DFT (PBE) gives tetragonal LaNbO$_4$ in #115 a hole eff. mass (directional harmonic avg.) of 6.549 m0.

DFT (PBEsol) predicts that MgCdZnO3 in P-3m1 (P-3m1 order with 33% unlike pairs) has a hole eff. mass (directional harmonic avg.) of 1.154 m0, a Hill shear modulus of 66.72 GPa, an isotropic Young's modulus in the Voigt–Reuss–Hill (VRH) scheme of 175.9 GPa, a Γ-point frequency of the computational cell's topmost phonon branch of 585.6 1/cm and a ΔE vs. P3m1 order of 0.082 meV/atom.

DFT (PBEsol) gives α-CaF$_2$ a hole eff. mass (directional harmonic avg.) of 1.899 m0.

DFT-LDA gives SnGeSi2O8 in Cmm2 a hole eff. mass (directional harmonic avg.) of 1.496 m0.

DFT (PBE) gives Zn2GeSiN4 in Pc a hole eff. mass (directional harmonic avg.) of 0.697 m0.

DFT (PBEsol) gives Na2CoAlO4 in C2/m a hole eff. mass (directional harmonic avg.) of 4.767 m0, a Hill shear modulus of 98.11 GPa, an isotropic Young's modulus in the Voigt–Reuss–Hill (VRH) scheme of 240.5 GPa, a ν$_{VRH}$ of 0.226 and a polycrystalline longitudinal sound velocity of 7.988 km s⁻¹.

PBE+D3(BJ) predicts that HfPt2S6 in C2/m has a hole eff. mass (directional harmonic avg.) of 1.104 m0.

DFT (PBEsol) predicts that orthorhombic ZrO$_2$ in #29 (-3% biaxial strain in the (001) plane) (remark: doubtful) has a hole eff. mass (directional harmonic avg.) of 1.570 m0.

DFT (PBE) gives monoclinic Zr$_2$As$_3$PS$_{12}$ in #6 (+1.5% shear strain between [001] and [010]) a hole eff. mass (directional harmonic avg.) of 0.903 m0, an E$_{strain}$ of 0.108 meV/atom and a shear stress of 0.083 GPa.

SCAN predicts that cubic LaSnAlTiO$_6$ in #216 (remark: doubtful) has a hole eff. mass (directional harmonic avg.) of 0.861 m0.

LAK predicts that orthorhombic Ag$_3$PS$_4$ in #31 has a hole eff. mass (directional harmonic avg.) of 0.867 m0.

rev-vdW-DF2 predicts that zinc blende ZnSe (+3.6% biaxial strain in the (001) plane, other dimensions held) has a hole eff. mass (directional harmonic avg.) of 0.182 m0. Experiment gives unstrained ZnSe (zincblende, F-43m) a hole mass of 0.6 m_e (300 K).

DFT-LDA predicts that a sheet of Sn2Ge2SeTe3 (+1.6% biaxial strain in its plane) has a hole eff. mass (directional harmonic avg.) of 0.152 m0, an E$_{strain}$ of 4.136 meV/atom and an average in-plane stress σ$_{2D}$ (+ tensile, − compressive) of 1.692 N/m.

GLLB-SC predicts that cubic NaNF$_6$ in #225 (remark: doubtful) has a hole eff. mass (directional harmonic avg.) of 8.955 m0.

DFT (PBEsol) predicts that B8 MgTe (-2% biaxial strain in the (10-10) plane) has a hole eff. mass (directional harmonic avg.) of 0.280 m0, an E$_{strain}$ of 6.276 meV/atom and an average in-plane stress (σ$_{xx}$ + σ$_{yy}$)/2 (tensile > 0) of -1.964 GPa.

vdW-DF2 gives Sc2TaBiO8 in I-4 (on the lattice of Sc2TaNbO8) a hole eff. mass (directional harmonic avg.) of 1.771 m0.

DFT-LDA predicts that cubic BaTiO3 in Pm-3m (at 6 GPa) (remark: doubtful) has a hole eff. mass (directional harmonic avg.) of 1.064 m0.

DFT-LDA predicts that h-BN in P63/mmc (-1% uniaxial strain along [11-20]) (remark: doubtful) has a hole eff. mass (directional harmonic avg.) of 0.912 m0.

PBE+D3 predicts that NaLaSn2O6 in P4/mmm (remark: doubtful) has a hole eff. mass (directional harmonic avg.) of 2.323 m0.

WC+SOC predicts that a sheet of SnS$_2$ has a hole eff. mass (directional harmonic avg.) of 0.451 m0.

DFT (PBE) gives orthorhombic Ba$_4$CaZr$_5$O$_{15}$ in #65 (remark: doubtful) a hole eff. mass (directional harmonic avg.) of 1.343 m0.

DFT-LDA predicts that orthorhombic Ti$_3$Hf$_3$N$_8$ in #44 (remark: doubtful) has a hole eff. mass (directional harmonic avg.) of 0.696 m0.

vdW-DF-cx gives orthorhombic WMo$_3$S$_8$ in #44 (+1.6% biaxial strain in the (010) plane, other dimensions held) a hole eff. mass (directional harmonic avg.) of 0.642 m0.

r2SCAN meta-GGA gives anatase HfO$_2$ in #141 (+1% biaxial strain in the (001) plane, other dimensions held) (remark: doubtful) a hole eff. mass (directional harmonic avg.) of 1.768 m0.